Simulation summary

| Formula | Space group | System | Method | Remark | A_iso(⁶⁹Ga) [MHz] | b(⁶⁹Ga) (axial hf term, A∥ = a + 2b) [MHz] |
|---|---|---|---|---|---|---|
| wurtzite GaN | #186 | arsenic-lithium pair (As(N)–Li(Ga)), charge -1, spin 1/2, about C3v symmetry, nucleus: Ga with 4 N at 1.96 to 1.97 Å, 3.49 Å from the atom with the most spin | PBEsol on HSE06 geometries | the isotropic part lacks core polarization | 0.31 | 0.41 |